The reaction [C4H9S]* + Ru(tmm)(CO)3 → [C4H9S]Ru(tmm)(CO)2* + CO (Ru(tmm)(CO)3 = tricarbonyl(trimethylenemethane)ruthenium) at a full inhibitor layer of butanethiol (bound by BuSH + F* → C4H9S* + HF; 4.2 per nm²), less one molecule per cell, on amorphous HfO$_2$ with 6.7 × 10¹⁴ F atoms/cm² (1.19 nm² cell) was studied in optB88-vdW//r2SCAN+rVV10 (remark: not checked against measurements; one patch of a glass that a learned potential made; the slab has a lower form), where its reaction energy from the separated reactants to the adsorbed products equals 0.51 eV.
Within r2SCAN+rVV10, the reaction Ge-H* + MoOCl4 → Ge-Cl* + MoHOCl3 on hydrogen-passivated Si$_{0.5}$Ge$_{0.5}$(100)-(2×1) surface with a single H on every dimer atom (1.22 nm² cell) (remark: not checked against measurements; one random arrangement of the alloy) is found to have a reaction energy from the separated reactants to the adsorbed products of -0.46 eV, an overall energy change of reaction from isolated reactants to isolated products of -0.06 eV and an E$_{des}$ of the gaseous product of 0.40 eV.
Within rev-vdW-DF2//r2SCAN+rVV10, the reaction Ru(EtCp)2 → C14H17Ru* + H* (by C-H scission; Ru(EtCp)2 = bis(ethylcyclopentadienyl)ruthenium) at a full inhibitor layer of pinacolborane (bound by HBpin → BC6H12O2* + ½ H2; 2.5 per nm²), less one molecule per cell, on pristine Ru(0001) (1.57 nm² cell) (remark: not checked against measurements; a spectator ligand has slipped on or left its metal) is found to have a reaction energy from the separated reactants to the adsorbed products of -0.76 eV.
Within optB88-vdW//r2SCAN+rVV10, the reaction HfCp(NMe2)3 → Hf(C5H5)(NMe2)2* + NMe2* (HfCp(NMe2)3 = (cyclopentadienyl)tris(dimethylamido)hafnium) on w-CoO(0001) with a bridging OH density of 5.7 × 10¹⁴ cm⁻² (Co native oxide model) (1.40 nm² cell) (remark: not checked against measurements; this method nearly closes the oxide's gap) is found to have a reaction energy from the separated reactants to the adsorbed products of -1.98 eV.
Within r2SCAN+rVV10, the reaction MoF6 → MoF5* + F* on bare Ir(111) (1.02 nm² cell) (remark: not checked against measurements; the product is barely a minimum) is found to have a reaction energy from the separated reactants to the adsorbed products of -0.80 eV.
The reaction TiBr4 → TiBr3* + Br* at a full inhibitor layer of aniline (bound by aniline → C6H6N* + ½ H2; 5.4 per nm²), less one molecule per cell, on bare Cu(111) (1.48 nm² cell) was studied in r2SCAN+rVV10 (remark: not checked against measurements; includes a rearrangement of the surface; the inhibitors move aside, over an unknown barrier), where its reaction energy from the separated reactants to the adsorbed products equals -0.27 eV.
The reaction Mo(CO)6 → MoC4O4* + CO* + CO* on bare WC(0001), ending in W (0.88 nm² cell) was studied in rev-vdW-DF2//r2SCAN+rVV10 (remark: not checked against measurements; other bonds change too), where its reaction energy before product desorption, relative to the separated reactants, with the surface annealed equals -5.09 eV.
The reaction O-H* + Ru(EtCp)(dmpd) → O-Ru(EtCp)* + Hdmpd (Ru(EtCp)(dmpd) = (2,4-dimethylpentadienyl)(ethylcyclopentadienyl)ruthenium) on amorphous TiO$_2$ film surface with an areal OH density of 4.1/nm² (1.46 nm² cell) was studied in optB88-vdW//r2SCAN+rVV10 (remark: not checked against measurements; one patch of a glass that a learned potential made), where its annealed-surface reaction energy, separated reactants to separated products equals -0.01 eV.
Within r2SCAN+rVV10, the reaction [C2H5O]* + MoO2Cl2 → Cl* + [C2H5O]MoO2Cl at a full inhibitor layer of ethanol (bound by EtOH + OH* → C2H5O* + H2O; 3.4 per nm²) on amorphous MoO$_3$ with 4.1 OH/nm² (model of the native oxide on Mo) (1.46 nm² cell) (remark: not checked against measurements; one patch of a glass that a learned potential made) is found to have a reaction energy from the separated reactants to the adsorbed products of -0.80 eV and an overall energy change of reaction from isolated reactants to isolated products of 0.17 eV.
The reaction O-H* + Ru(PhEt)(Et-chd) → O-Ru(PhEt)(Et-chd·H)* (Ru(PhEt)(Et-chd) = (1-ethyl-1,4-cyclohexadiene)(ethylbenzene)ruthenium) on amorphous Si$_2$N$_2$O (1.7 NH$_2$/nm², 3.4 OH/nm², 3.4 NH/nm²) (1.18 nm² cell) was studied in r2SCAN+rVV10 (remark: not checked against measurements; its edge-sharing tetrahedra may be unusually reactive; one patch of a glass that a learned potential made; the slab has a lower form), where its reaction energy from the separated reactants to the adsorbed products equals -0.53 eV.
Within ωB97M-V//r2SCAN+rVV10, the reaction N-H* + Ru(dmbd)(CO)3 → N-Ru(CO)3(dmbd·H)* (Ru(dmbd)(CO)3 = tricarbonyl(2,3-dimethylbutadiene)ruthenium) on amorphous Si$_3$N$_4$ with F and NH surface densities of 4.3 and 4.3 nm⁻², respectively (1.16 nm² cell) (remark: not checked against measurements; its edge-sharing tetrahedra may be unusually reactive; one patch of a glass that a learned potential made; the slab has a lower form) is found to have a reaction energy from the separated reactants to the adsorbed products of -0.24 eV.
The reaction Ru(tmm)(CO)3 → Ru(tmm)(CO)2* + CO (Ru(tmm)(CO)3 = tricarbonyl(trimethylenemethane)ruthenium) at a full inhibitor layer of (dimethylamino)trimethylsilane (bound by SiMe3(NMe2) + H* → SiC3H9* + C2H7N; 2.3 per nm²), less one molecule per cell, on hydroxylated rutile SnO$_2$ (110) slab with 4.7 terminal OH/nm² and 4.7 bridging OH/nm² (1.29 nm² cell) was studied in optB88-vdW//r2SCAN+rVV10 (remark: not checked against measurements; sensitive to the slab's thickness), where its reaction energy from the separated reactants to the adsorbed products equals 0.55 eV and its overall energy change of reaction from isolated reactants to isolated products equals 0.69 eV.
Within r2SCAN+rVV10, the reaction [C4H9S]* + HfI4 → I* + [C4H9S]HfI3 at a full inhibitor layer of butanethiol (bound by BuSH → C4H9S* + ½ H2; 6.1 per nm²), less one molecule per cell, on pristine W(110) (1.48 nm² cell) (remark: not checked against measurements; the reference layer relaxed to a lower form) is found to have a reaction energy from the separated reactants to the adsorbed products of -0.26 eV and an overall energy change of reaction from isolated reactants to isolated products of 1.04 eV.
Within r2SCAN+rVV10, the reaction [C4H10O3P]* + Ru(tmm)(CO)3 → [C4H10O3P]Ru(tmm)(CO)2* + CO (Ru(tmm)(CO)3 = tricarbonyl(trimethylenemethane)ruthenium) at a full inhibitor layer of butylphosphonic acid (bound by BuPO3H2 + OH* → PC4H10O3* + H2O; 4.7 per nm²), less one molecule per cell, on amorphous Ta$_2$O$_5$ film surface with an areal OH density of 4.7/nm² (1.27 nm² cell) (remark: not checked against measurements; one patch of a glass that a learned potential made; the reference layer relaxed to a lower form; the slab has a lower form) is found to have a reaction energy from the separated reactants to the adsorbed products of 1.35 eV.
The reaction O-H* + SiH2I2 → O-SiH2I* + HI at a full inhibitor layer of (dimethylamino)trimethylsilane (bound by SiMe3(NMe2) + H* → SiC3H9* + C2H7N; 2.8 per nm²), less one molecule per cell, on amorphous SiO$_2$ film surface with an areal OH density of 4.1/nm² (1.45 nm² cell) was studied in HSE06-D3(BJ)//r2SCAN+rVV10 (remark: not checked against measurements; one patch of a glass that a learned potential made; the slab has a lower form), where its reaction energy from the separated reactants to the adsorbed products equals -0.53 eV and its overall energy change of reaction from isolated reactants to isolated products equals -0.29 eV.
The reaction O-H* + Mo(MeCp)(CO)2(NO) → O-Mo(CO)2(NO)* + MeCpH (Mo(MeCp)(CO)2(NO) = dicarbonyl(methylcyclopentadienyl)(nitrosyl)molybdenum) on amorphous WO$_3$ surface bearing 4.1 OH groups per square nanometer, a model of the native oxide on W metal (1.46 nm² cell) was studied in optB88-vdW//r2SCAN+rVV10 (remark: not checked against measurements; one patch of a glass that a learned potential made), where its reaction energy from the separated reactants to the adsorbed products equals -0.83 eV, its overall energy change of reaction from isolated reactants to isolated products equals -0.01 eV and its E$_{des}$ of the gaseous product equals 0.81 eV.
Within rev-vdW-DF2//r2SCAN+rVV10, the reaction [C2H5S]* + Ru(EtCp)2 → EtCp* + [C2H5S]Ru(EtCp) (Ru(EtCp)2 = bis(ethylcyclopentadienyl)ruthenium) at a full inhibitor layer of diethyl disulfide (bound by Et2S2 → 2 C2H5S*; 2.8 per nm²), less one molecule per cell, on TiN (100), bare (1.78 nm² cell) (remark: not checked against measurements) is found to have an overall energy change of reaction from isolated reactants to isolated products of 2.10 eV.
The reaction RuCp2 → C10H9Ru* + H* (by C-H scission; RuCp2 = bis(cyclopentadienyl)ruthenium) on adsorbate-free (010) face of NiSi (Miller indices referred to the Pnma cell with b shortest) (1.13 nm² cell) was studied in r2SCAN+rVV10 (remark: not checked against measurements; the slab has a lower form), where its reaction energy from the separated reactants to the adsorbed products equals -1.76 eV.
The reaction Ru(CO)3(tmm·H)* + H2 → RuH(CO)3* + tmm·H2 on disordered RuO2 layer on Ru(0001), with 3.8 OH per nm² (a model of ruthenium's native oxide), carrying the product of O-H* + Ru(tmm)(CO)3 → O-Ru(CO)3(tmm·H)* (1.57 nm² cell) was studied in RPBE//r2SCAN+rVV10 (remark: not checked against measurements; its electronic state is in doubt; one patch of a glass that a learned potential made), where its reaction energy from the separated reactants to the adsorbed products equals -0.53 eV, its overall energy change of reaction from isolated reactants to isolated products equals -0.31 eV, its annealed-surface reaction energy, separated reactants to separated products equals -0.74 eV and its E$_{des}$ of the gaseous product equals 0.21 eV.
The reaction O-H* + Ru(acac)3 → O-Ru(acac)2* + Hacac (Ru(acac)3 = tris(acetylacetonato)ruthenium) on amorphous Al2O3 with 7.2 OH per nm² (2.22 nm² cell) was studied in optB88-vdW//r2SCAN+rVV10 (remark: not checked against measurements; one patch of a glass that a learned potential made; other bonds change too; the product isn't quite the equation's; the slab has a lower form), where its overall energy change of reaction from isolated reactants to isolated products equals 0.65 eV.
Within optB88-vdW//r2SCAN+rVV10, the reaction MoO2Cl2 → MoOCl2* + O* at a full inhibitor layer of aniline (bound by aniline → C6H6N* + ½ H2; 3.9 per nm²) on (2×1) oxygen-covered Mo(110) surface (½ ML in threefold sites) (1.82 nm² cell) (remark: not checked against measurements) is found to have a reaction energy from the separated reactants to the adsorbed products of -0.10 eV.
The reaction O-H* + Ru(tmm)(CO)3 → O-Ru(CO)3(tmm·H)* (Ru(tmm)(CO)3 = tricarbonyl(trimethylenemethane)ruthenium) at a full inhibitor layer of aniline (bound by aniline + OH* → C6H6N* + H2O; 4.3 per nm²), less one molecule per cell, on amorphous InGaZnO4 with 6.9 OH per nm² (1.16 nm² cell) was studied in HSE06-D3(BJ)//r2SCAN+rVV10 (remark: not checked against measurements; one patch of a glass that a learned potential made; other bonds change too; the slab has a lower form), where its reaction energy from the separated reactants to the adsorbed products equals 0.36 eV.
The reaction Mo(cht)(CO)3 → Mo(cht)(CO)2* + CO* (Mo(cht)(CO)3 = tricarbonyl(cycloheptatriene)molybdenum) on bare Co(0001) (0.84 nm² cell) was studied in RPBE//r2SCAN+rVV10 (remark: not checked against measurements), where its reaction energy before product desorption, relative to the separated reactants, with the surface annealed equals -0.80 eV.
The reaction Ge-H* + MoCl5 → Ge-MoCl4* + HCl on Ge(100) (2×1) reconstructed surface with every dimer atom capped by one H (1.28 nm² cell) was studied in rev-vdW-DF2//r2SCAN+rVV10 (remark: not checked against measurements), where its reaction energy from the separated reactants to the adsorbed products equals -0.71 eV, its overall energy change of reaction from isolated reactants to isolated products equals -0.51 eV and its E$_{des}$ of the gaseous product equals 0.20 eV.
Within HSE06-D3(BJ)//r2SCAN+rVV10, the reaction Si-H* + MoCl5 → Si-Cl* + MoHCl4 on Si(110), with one H on each top Si atom (1.25 nm² cell) (remark: not checked against measurements) is found to have a reaction energy from the separated reactants to the adsorbed products of -0.98 eV, an overall energy change of reaction from isolated reactants to isolated products of -0.36 eV and an E$_{des}$ of the gaseous product of 0.62 eV.
The reaction Hf(NMe2)4 → Hf(NMe2)3* + NMe2* (Hf(NMe2)4 = tetrakis(dimethylamido)hafnium) on uncovered t-W$_2$N(001), β-Mo$_2$N prototype (1.46 nm² cell) was studied in RPBE//r2SCAN+rVV10 (remark: not checked against measurements; its electronic state is in doubt; the slab has a lower form), where its reaction energy from the separated reactants to the adsorbed products equals -0.39 eV.
The reaction [C4H9S]* + Ru(tmm)(CO)3 → [C4H9S]Ru(tmm)(CO)2* + CO (Ru(tmm)(CO)3 = tricarbonyl(trimethylenemethane)ruthenium) at a full inhibitor layer of butanethiol (bound by BuSH + OH* → C4H9S* + H2O; 5.8 per nm²), less one molecule per cell, on hydroxylated (0001) face of hexagonal La$_2$O$_3$ at an areal OH density of 10.0 nm⁻² (1.20 nm² cell) was studied in rev-vdW-DF2//r2SCAN+rVV10 (remark: not checked against measurements; other bonds change too; the slab has a lower form; the surface has many forms, and lower ones may exist), where its reaction energy from the separated reactants to the adsorbed products equals 2.09 eV and its overall energy change of reaction from isolated reactants to isolated products equals 2.11 eV.